First-principles data

We ran r²SCAN on Na₂TlSbI₆ (R3, no. 146) and found that its unit cell dimension a is 8.051 Å and its cell length c is 22.26 Å.